Simulation summary

reaction Ni(dmap)2* → Ni(dmap)* + dmap* on Al-terminated Ni2Al3(10-11), dmap: 1-dimethylamino-2-propoxide by rev-vdW-DF2 → Ni-O distance in the transition state (breaking bond) 2.79 Å, magnitude of the transition state's imaginary frequency (rigid slab) 98 cm-1, zero-point correction to the forward barrier -0.04 eV